First-principles data

gaseous AsMe2Et
functional: PBE0-D3(BJ)
shortest As–C bond distance between the central atom and a ligand: 1.963 Å
r_max(As–C), central atom to ligand: 1.972 Å
q(As) of the central atom, IAO: 0.54 e
QTAIM charge on the central As: 0.89 e